Computed values

With DFT-r2SCAN, we obtain for YNi3Ga2 (P6/mmm) a volumetric mass density of 7.65 g cm⁻³, a decomposition energy (negative if stable) of 9 meV per atom, a cohesion energy of 4.52 eV atom⁻¹ and a D(E$_F$) of 0.50 per eV per atom.

Calculations on SrMg2N2 (P-3m1) with DFT-r2SCAN yield a bulk elastic modulus of 102 GPa.

Calculations on Ca$_2$NdMn$_6$Si$_6$ (I4/mmm, No. 139) with DFT-r2SCAN (remark: 4f moments left out) yield a magnetic moment of 0.00 μB/atom.

With r2SCAN+rVV10, we obtain for MnAlSb2O6 (P-1) an atomic volume of 14.2 Å³ per atom.

In the lab, TlF (Pbcm) shows a cohesive energy of 582 kJ/mol (heats of formation). In the lab, TlF (α) shows a density of 8.36 g/cm³. Calculations on TlF (P63/mmc) with r2SCAN+rVV10 yield a volumetric mass density of 7.41 g cm⁻³, a decomposition energy (negative if stable) of 137 meV per atom and a cohesion energy of 3.37 eV atom⁻¹.

Calculations on TbBe$_2$H$_2$ (P-3m1, No. 164) with DFT-PBE yield a G of 33 GPa and a modulus of elasticity in tension of 88 GPa.

With DFT-r2SCAN, we obtain for Ce2CrReN6 (I4mm) an atomic volume of 11.5 Å³ per atom.

With DFT-PBE, we obtain for MgGe$_2$F$_6$ (Pnnm, No. 58) a ΔH$_f$ of -2.59 eV atom⁻¹.

With DFT-HSE06, we obtain for LiGeBO$_4$ (I-4, No. 82) a magnetic moment of 0.00 μB/atom.

Calculations on GaO (P63/mmc) with r2SCAN+rVV10 yield a bulk elastic modulus of 67 GPa.

Calculations on MgTiTeCl$_3$ (P3m1, No. 156) (bands: r2scan) with DFT-r2SCAN yield a frontier d-electron bandwidth W of 1.59 eV, a largest hopping integral in the frontier d bands of 0.295 eV, a number of dimensions spanned by the strong hopping paths of 2 and a frontier d-level spread of 0.13 eV.

With DFT-r2SCAN, we obtain for TaBeGe (P6$_3$/mmc, No. 194) a ΔH$_f$ of -0.06 eV atom⁻¹.

With DFT-r2SCAN, we obtain for Ba$_4$Fe$_3$ZrO$_{12}$ (Im-3, No. 204) a magnetic moment of 0.60 μB/atom.

Calculations on UVB$_4$ (Cmmm, No. 65) with DFT-PBE yield a max. atomic moment of 0.60 μB, a J$_s$ of 0.13 T, a modulus of the electron spin polarization P(E$_F$) of 31 % and an energy of the lowest non-ferromagnetic order relative to the ferromagnetic state of 0.0 meV per magnetic atom.

Calculations on PdGeF$_8$ (C2/c, No. 15) with DFT-r2SCAN yield a computed E$_{gap}$ of 1.70 eV.

With DFT-HSE06, we obtain for BaSrPt$_2$O$_6$ (P3m1, No. 156) a computed smallest direct band-gap energy E$_g$,dir of 3.78 eV.

Calculations on ZnFe5O8 (R3m) with r2SCAN+U yield a ΔH$_f$ of -1.66 eV atom⁻¹.

With DFT-HSE06, we obtain for MnCN2 (Pnma) a computed smallest direct band-gap energy E$_g$,dir of 4.01 eV.

With DFT-r2SCAN, we obtain for K$_2$MoCl$_4$ (P4/mmm, No. 123) an atomic volume of 29.2 Å³ per atom.

With DFT-r2SCAN, we obtain for Mg$_2$Ni$_6$BH (P6$_3$mc, No. 186) a magnetic moment of 0.00 μB/atom.

Experimentally, Bi2O3 (P21/c) has a formation enthalpy of -573.9 kJ/mol. Calculations on bismuth(III) oxide (Bi$_2$O$_3$) (Pnma, No. 62) with DFT-r2SCAN yield a ΔH$_f$ of -1.24 eV atom⁻¹.

With HSEsol, we obtain for NaAcS2 (R-3m) a magnetic moment of 0.00 μB/atom.

With HSEsol, we obtain for MgZnGe$_2$P$_4$ (I-4, No. 82) a computed E$_{gap}$ of 1.95 eV.

Calculations on Co$_3$FeGaSe$_6$ (P6$_3$, No. 173) with DFT-r2SCAN yield a max. atomic moment of 3.53 μB, a J$_s$ of 0.00 T and an energy of the lowest non-ferromagnetic order relative to the ferromagnetic state of -199.6 meV per magnetic atom.

Calculations on KYSe$_2$ (P6$_3$/mmc, No. 194) with DFT-r2SCAN yield a computed smallest direct band-gap energy E$_g$,dir of 3.06 eV.

With r2SCAN+rVV10, we obtain for B-type aluminum metaphosphate (P2$_1$/c, No. 14) a ΔH$_f$ of -2.58 eV atom⁻¹.

Calculations on AgAuP$_2$O$_6$ (Cm, No. 8) with DFT-PBE yield an atomic volume of 27.7 Å³ per atom.

Calculations on Mn$_2$NiP (P4/nmm, No. 129) with r2SCAN+rVV10 yield a max. atomic moment of 3.41 μB, a J$_s$ of 0.41 T, a modulus of the electron spin polarization P(E$_F$) of 5 % and an energy of the lowest non-ferromagnetic order relative to the ferromagnetic state of -104 meV per magnetic atom.

Calculations on (NH$_4$)$_2$B$_4$O$_7$·H$_2$O (Cc, No. 9) with DFT-HSE06 yield a computed E$_{gap}$ of 5.60 eV.

Calculations on Ba2(ClO4)Cl3 (Pmn21) (gap: HSE06) with the Bethe-Salpeter equation (on r2SCAN's bands) yield a BSE-calculated electron–hole binding energy of the lowest-lying spin-singlet exciton of 1.706 eV.

In the lab, TlMnCl3 (phase not stated) shows a density of 4.856 g/cm³ (298 K, from lattice constants). Calculations on TlMnCl3 (Pnma) with r2SCAN+rVV10 yield a volumetric mass density of 4.98 g cm⁻³, a decomposition energy (negative if stable) of -13 meV per atom and a cohesion energy of 3.47 eV atom⁻¹.

With r2SCAN+rVV10, we obtain for AgAu$_3$I$_4$ (C2/m, No. 12) an atomic volume of 32.2 Å³ per atom.